Calculated properties

trigonal BiZnInF6 (P312, #149) was studied in r2SCAN shifted to the HSE06 gap with spin–orbit coupling, where its refractive index at long wavelengths equals 1.74, its electronic permittivity equals 3.02, its refractive index at 589 nm equals 1.80, its birefringence at long wavelengths equals 0.029, its birefringence at 589 nm equals 0.026 and its Abbe number equals 17. Within r2SCAN, hexagonal TiNb2B6 (P6/mmm, #191) is found to have a plasma frequency of 6.84 eV, a rms Fermi velocity of 8.10 ×10⁵ m/s, a resistivity times mean free path of 8.82 ×10⁻¹⁶ Ω m², a lowest plasma frequency of 6.71 eV, a highest plasma frequency of 6.90 eV and a resistivity times mean free path along best axis of 8.68 ×10⁻¹⁶ Ω m². Within r2SCAN, Ca3Zn2In (Cmmm) is found to have an absorption of a small sphere in water (400 to 700 nm) of 28 μm²/μm³ and an absorption of a small sphere in water (700 to 1350 nm) of 7.7 μm²/μm³. Within r2SCAN+rVV10, triclinic C28H30N4O2S2 (P-1, #2) is found to have an electron mass (at 13° from the normal to the ab plane) of 0.79 m_e, an electron mass (at 10° from a) of 7.0 m_e and an electron mass (at 2° from the normal to the ac plane) of 26 m_e. Within r2SCAN, orthorhombic YSc3Zn2 (Pmc21, #26) is found to have a colour CIELAB (L*) of 78, a colour CIELAB (a*) of 2, a colour CIELAB (b*) of 2 and a colour CIELAB (C*) of 3. Within r2SCAN, orthorhombic Pd7Cu2Au3 (Fmmm, #69) is found to have a states at the Fermi level of 0.63 per eV per atom. Within r2SCAN, monoclinic bismuth metasilicate (Bi2SiO5) (C2/c, #15) is found to have a mean Bader basin volume (Bi) of 18.4 Å³, a mean Bader basin volume (Si) of 2.9 Å³ and a mean Bader basin volume (O) of 15.6 Å³. Within r2SCAN, ThMn12-type YFe12 (I4/mmm, #139) is found to have a bulk modulus of 140 GPa. Within r2SCAN, LaSc4In5 (P4/mmm) is found to have an electrons per atom (filled shells, La 5d) of 2.3, a band centre from the Fermi level (filled shells, La 5d) of -1.76 eV, an electrons per atom (filled shells, La 4f) of 0.2, a band centre from the Fermi level (filled shells, La 4f) of -0.98 eV, an electrons per atom (filled shells, Sc 3d) of 1.9 and a band centre from the Fermi level (filled shells, Sc 3d) of -1.65 eV. Within r2SCAN, tetragonal V2Ni9Zn (P4/mmm, #123) is found to have a net moment of 0.00 μB per atom. Within r2SCAN+rVV10, monoclinic La3AsTe2 (C2/m, #12) is found to have an energy of formation of -1.89 eV per atom. Within HSE06, monoclinic K2Na2Sm4Nb2O13 (C2/c, #15) (remark: 4f levels left out) is found to have a computed band gap of 5.53 eV.